Calculated properties

Fe2TaGa (Fm-3m, No. 225) | r2SCAN+rVV10 | net moment: 0.0 μB per atom
Hf3ZnC2Bi (C2/m), (001) surface | r2SCAN | work function: 3.9 eV
(100)-oriented FeCoSi2 surface (P21, No. 4) | RPBE | adsorption energy of H by RPBE: 0.01 eV | adsorption energy of Cl by RPBE: -0.65 eV | adsorption energy of H less that of Cl by RPBE: 0.66 eV
GaTa3Se6 (P6322, No. 182) | r2SCAN | shear modulus: 28 GPa | Young's modulus: 67 GPa
Ni2CuZn (P4/mmm) | r2SCAN | energy of formation: -0.1 eV per atom
ZnCrO4 (I-4, No. 82) | r2SCAN | net moment: 0.0 μB per atom
CaYAlSi (Amm2, No. 38) | PBEsol | net moment: 0.0 μB per atom
AlZr3Ti5WO20 (P1) | DD-r2SCANH with spin-orbit coupling | excess of the least direct gap over the band gap by DD-r2SCANH: 0.08 eV
YZrN2 (R-3m), dilute O solute | PBEsol | heat of solution of O on N's site: -6.10 eV | heat of solution of O on N's site at saturation: -0.15 eV | change of volume by one atom of O on N's site: -1.5 Å³
Hf2Ti10Mo4N15 (I4/mmm, No. 139) | r2SCAN | volume: 10 Å³ per atom
KLa2AgTe4 (P21/c, No. 14) | the study of doping limits (r2SCAN, against HSE06's band edges) | p-type doping limit above the valence-band top: 0.82 eV | n-type doping limit below the conduction-band bottom: 0.70 eV | lower doping limit: 0.70 eV
KBa24Sb6I29 (C2/m) | HSEsol | energy of formation: -1.8 eV per atom
(100)-oriented Nb4SiS4 surface (I4/mcm, No. 140) | r2SCAN | work function: 5.6 eV
Ca3(PO4)2 (P-1, No. 2) | r2SCAN | energy of formation: -3.1 eV per atom [experiment: Ca3(PO4)2 (β, R3c): formation enthalpy = -988.2 kcal/mol (single crystal, 298 K)]
TlNb3O8 (Cmcm, No. 63) | r2SCAN | volume: 16 Å³ per atom
spinel CdAl2S4 (Fd-3m, No. 227), substitutional Cl impurity at the S site | a hydrogen-like model (on r2SCAN+rVV10's band mass) (remark: a hydrogen-like estimate) | Cl's donor level below the conduction-band bottom, by HSE06: 0.06 eV | defect's deepest level by HSE06, from the nearer band edge: 0.06 eV